Within RPBE on r²SCAN+rVV10 geometries, a shorted capacitor of polar (Pca21) ZrO2 (111) between Ru(0001) electrodes (6 cation planes thick, hcp Ru strained to fit the film, abrupt single-domain model, polarization counted from cubic fluorite, with 1/2 O removed and 1/2 N added for each outermost cation at its top interface, at the bottom electrode) (remark: the same calculation in r2SCAN+rVV10 missed its lab check; includes any change in the interface's bonding) is found to have a change in the electron barrier on polarization switching (pointing away from the electrode minus toward it) of -0.24 eV.
Within HSE06, O interstitial near the amorphous HfO2/amorphous InGa3Zn2O8 interface (interface 2, 0.1 Å into a-HfO2, charge +2: bonded to 1 In + 2 O, charge -2: bonded to 2 Ga + 1 In + 1 Zn) (remark: one site in one model; one charge is only metastable; the glass itself may hold the carrier; the defect moves or rebonds away from this site; this method missed its lab check) is found to have a transition level above valence band of amorphous InGa3Zn2O8 (0/-1) of 2.88 eV, a transition level below conduction band of amorphous InGa3Zn2O8 (0/-1) of -0.02 eV, a transition level above valence band of amorphous HfO2 (0/-1) of 2.74 eV and a transition level below conduction band of amorphous HfO2 (0/-1) of 2.81 eV.
the surface reaction HCOOH* → HCO* + OH* on the (111) facet of Ir precovered with 3.1 acac nm⁻² (1.61 nm² cell, acac: acetylacetonate) was studied in optB88-vdW//rev-vdW-DF2 (remark: the same calculation in rev-vdW-DF2 missed its lab check on clean surfaces' barriers; the layer rearranges into a lower form than its reference; the layer has a lower arrangement that the search missed; counts from the reactant's rearranged layer; the top may be too high, as its layer is in a higher form than the reactant's; the search may have missed a lower arrangement of the layer), where its activation barrier from the adsorbed reactant equals 0.98 eV.
The Fe_Ga-N_i associate in gallium nitride (GaN) (charge state +1, total spin 5/2, approximate point group C1) was studied in DD-PBE0 on HSE06 geometries (remark: a state with opposed spins is lower; not HSE06's ground state), where its net spin on all the Fe atoms equals 3.62 electrons, its net spin on all the Ga atoms equals 0.14 electrons and its net spin on all the N atoms equals 1.23 electrons.